Simulation summary

MgO in Fm-3m, Hf on Mg's site, charge 0, spin 1, about C2h symmetry, nucleus: O with 6 Mg at 2.07 to 2.11 Å, 4.74 Å from the atom with the most spin, mean of 4 alike / r2SCAN on HSE06 geometries (remark: in a test radical the isotropic part was over 25% off the all-electron value) / isotropic ¹⁷O hyperfine coupling a: -6.01 MHz / axial ¹⁷O hyperfine coupling b (A∥ = a + 2b): -0.14 MHz